Q: What does rev-vdW-DF2 give for the TaF4–F bond-breaking step TaF5* → TaF4* + F* on Al-terminated Al3Ta(110) with 2.9 C2H5 nm⁻² preadsorbed (1.4 nm² cell) (remark: this method puts whole depositions too far uphill)?
A: The reaction energy with each species adsorbed separately is -0.11 eV.

Task: estimate the G0W0@ωB97X-D3(BJ)//ωB97X-D3(BJ) result for gaseous BHEt2 (name: diethylborane).
Answer: negative of the energy of occupied level 7 relative to vacuum, counted from the highest, degenerate levels grouped 15.4 eV and negative of the energy of occupied level 8 relative to vacuum, counted from the highest, degenerate levels grouped 16.2 eV

Q: What does HSE06 give for a near-interface As dangling-bond trap with Al, Ga and In back bonds (one of each) for Al2O3 on As-terminated In0.5Ga0.5As(001) (1.1 Å into the In0.5Ga0.5As from interface 1, the upper As-terminated (001) face of In0.5Ga0.5As against Al2O3, total charge 0, reaction: As-H + H2O → As-OH + H2) (remark: one path at one site in one model; an end point may not be fully relaxed; may include a change elsewhere in the stack; the path dips below its end; not checked against measurements)?
A: The energy difference between final and initial states, E_f − E_i is 1.21 eV.

Q: What does r2SCAN+rVV10 give for the reaction As-Se + HCl → As-Cl + H-Se of one molecule with one As-Se bond in a-As2Se3 (at one 2.4 Å bond picked as typical, with the attacked As bonded to 3 Se, and the leaving Se to 1 Se and 1 As at an angle of 97° to the bond) (remark: barely checked against measurements; a learned potential made the glass; other bonds change too; probably about 0.2 eV too low, to judge by coupled cluster on molecules; the highest of 2 saddles; includes a lasting rearrangement of the glass)?
A: The ΔE‡ (relative to the separated gas molecule and glass) is 0.87 eV.